Compound; Space group; System; Theory; Volume per atom [Å³ per atom]
ScNbO4; Cmc21; +2.4% biaxial strain in the (001) plane; HSEsol; 13